Zr6O (space group P-31m); r²SCAN; unscreened plasma energy ħω_pl: 2.9 eV; Fermi velocity vF (rms): 0.34 ×10⁶ m/s; spin-summed density of states at the Fermi energy: 0.57 per eV per atom; electron-phonon coupling parameter λep: 0.40; transport electron-phonon coupling constant: 0.40; phonon energy at 50% of the integrated transport EPC strength λtr: 16 meV